First-principles data

## Kr in Im-3m
HSE06+D3 results
lattice parameter a: 4.807 Å
mass per unit volume: 2.505 g/cm^3
average nearest-neighbor distance: 4.163 Å
minimum distance from Kr to its nearest neighbors: 4.163 Å
distance from krypton to the furthest atom in its first coordination sphere: 4.163 Å
experiment: Kr (solid, Fm-3m): density = 2.801 g/cm³ (115.76 K, solid at melting point)

## K2CoAs2 in Cmcm
PBE results
lattice parameter a: 6.701 Å
cell length b: 14.80 Å
c lattice constant: 5.528 Å